2H-SiC in P63mc (started as wurtzite) was studied in PW91, where its energy per atom referenced to the R3m structure equals 4.80 meV/atom.

Within PBE, 6H-zinc monosulfide (started as P63mc) is found to have an energy per atom referenced to the R3m structure of -0.33 meV/atom.